Simulation summary

Task: estimate the PET-OMAD-S (machine-learned potential) result for Pb substituting for V in VCo3 in Pm-3m (1 in 8).
Answer: ΔE_sub 2.95 eV

Task: estimate the r2SCAN+SOC result for Ga substituting for Al (site 3 of 5) in Mo2PtAl9 in R3 (1 in 36).
Answer: ΔE_sub 0.35 eV

Task: estimate the DFT-PBEsol result for Ti_Hf (next to 4 C and 1 N) in Hf8C4N3 in C2/m (sublattice concentration 1/16).
Answer: ΔE_sub 0.19 eV

Task: estimate the TM result for In substituting for Sn in Rh6SnSb in Fm-3m (1 in 4) (remark: doubtful: it includes the strain energy of another functional's geometry).
Answer: ΔE_sub 0.79 eV

Task: estimate the MACE-MPA-0 (machine-learned potential) result for Ti_Sn in SnLa4Se3 in I4/mmm (sublattice concentration 1/4).
Answer: ΔE_sub 3.91 eV

Q: What does r2SCAN+D4 give for In_Si in tetragonal SiS2 (sublattice concentration 1/16)?
A: The ΔE_sub is 1.89 eV.

Task: estimate the PET-OMat-S (machine-learned potential) result for Sb_Sn in SnGe11 in Cm (sublattice concentration 1/4).
Answer: ΔE_sub 0.16 eV

Q: What does DFT (r2SCAN) give for I_Te (site 3 of 4) in ordered Mg0.375Zn0.625Se0.5Te0.5 in Pm (sublattice concentration 1/8)?
A: The ΔE_sub is 1.29 eV.

Task: estimate the DFT-PBEsol result for Ba_Ac in BiAcK2Se4 in P2/m (sublattice concentration 1/4).
Answer: ΔE_sub 2.10 eV

Task: estimate the hybrid DFT (HSE06) result for Te_Se (next to 1 Cu and 1 Nb) in NbCu2KSe4 in Pm (sublattice concentration 1/16).
Answer: ΔE_sub 0.62 eV

Q: What does HSE06+D3(BJ) give for vanadium incorporated on the tantalum sublattice in WTaS4 in Pmmn (sublattice concentration 1/4) (remark: doubtful: it includes the strain energy of another functional's geometry)?
A: The ΔE_sub is 0.79 eV.

Task: estimate the r2SCAN+D3(BJ) result for Sb_Ta (site 2 of 2) in ordered TaW0.5Mo0.5Se4 in P3m1 (sublattice concentration 1/6) (remark: doubtful: it includes the strain energy of another functional's geometry).
Answer: ΔE_sub 4.20 eV

Q: What does OFR2 give for W_Ta (15-fold site) in Cr3Ta4 in Cmmm (sublattice concentration 1/16) (remark: doubtful: it includes the strain energy of another functional's geometry)?
A: The ΔE_sub is 0.38 eV.

Q: What does DFT-PBEsol give for Hg_Cd (site 7 of 7) in Cd7Se5Te2 in R3m (sublattice concentration 1/21)?
A: The ΔE_sub is 0.67 eV.

Q: What does DFT (r2SCAN) give for Ta substituting for Ti in D019 Ti3In in P63/mmc (1 in 18)?
A: The ΔE_sub is 0.29 eV.

Task: estimate the DFT (r2SCAN) result for Si_As (site 2 of 4) in Mn4As6S3 in R3m (sublattice concentration 1/12).
Answer: ΔE_sub 0.25 eV

Q: What does DFT (r2SCAN) give for Ba substituting for Rb in CsRbOsO4 in I-4 (1 in 4) (remark: doubtful)?
A: The ΔE_sub is -1.65 eV.

Task: estimate the MACE-MPA-0 (machine-learned potential) result for Au_Fe (next to 8 Fe) in D03 AlFe3 (sublattice concentration 1/24).
Answer: ΔE_sub 1.31 eV

Q: What does MACE-MPA-0 (machine-learned potential) give for Ag_Ti in orthorhombic TiCaO3 in Pnma (sublattice concentration 1/8)?
A: The ΔE_sub is 10.59 eV.

Task: estimate the DFT-PBEsol result for Mn_Mo in ordered TaW0.5Mo0.5 in Fm-3m (sublattice concentration 1/8).
Answer: ΔE_sub 0.15 eV

Q: What does DFT (r2SCAN) give for Sb_Po (6-fold site) in RaPo3 in P4/mbm (sublattice concentration 1/24) (remark: doubtful)?
A: The ΔE_sub is 1.01 eV.

Q: What does SevenNet-0 (machine-learned potential) give for Mn_Cu in Cu4AgGd in F-43m (sublattice concentration 1/16)?
A: The ΔE_sub is 0.61 eV.

Q: What does SevenNet-0 (machine-learned potential) give for Sr_La in Al3LaO6 in C2/c (sublattice concentration 1/4)?
A: The ΔE_sub is 2.84 eV.

Q: What does DFT-PBEsol give for W_Sc in AlGaSc in P-6m2 (sublattice concentration 1/12) (remark: doubtful)?
A: The ΔE_sub is 2.94 eV.

Q: What does MACE-MPA-0 (machine-learned potential) give for Lu_Gd in M-type TaGdO4 in C2/c (sublattice concentration 1/4)?
A: The ΔE_sub is -0.18 eV.

Task: estimate the LAK result for Zn_Si in AlNaSi in P4/nmm (sublattice concentration 1/8) (remark: doubtful: it includes the strain energy of another functional's geometry).
Answer: ΔE_sub 1.04 eV

Task: estimate the SevenNet-0 (machine-learned potential) result for Li_Mg (12-fold site) in Ag4YMg8 in C2/m (sublattice concentration 1/16).
Answer: ΔE_sub 0.00 eV

Task: estimate the HSE06+D3(BJ) result for P substituting for S (site 2 of 2) in In5GaSe4S2 in P3m1 (1 in 6).
Answer: ΔE_sub 2.21 eV

Task: estimate the DFT (r2SCAN) result for As_Se in GaAuSe2 in P4_2/m (sublattice concentration 1/16).
Answer: ΔE_sub 1.78 eV

Task: estimate the DFT-PBEsol result for Hf_Zr (next to 4 Al, 4 Pd and 4 Zr) in AlPd2Zr3 in P4/mmm (sublattice concentration 1/12).
Answer: ΔE_sub 0.12 eV

Q: What does SOGGA give for Se_As (site 3 of 3) in ordered In0.5Ga0.5As0.375Sb0.625 in Pmm2 (sublattice concentration 1/6) (remark: doubtful)?
A: The ΔE_sub is -0.14 eV.

Q: What does DFT-PBEsol give for P_Po in CuBa2PoO6 in Fm-3m (sublattice concentration 1/4)?
A: The ΔE_sub is -2.92 eV.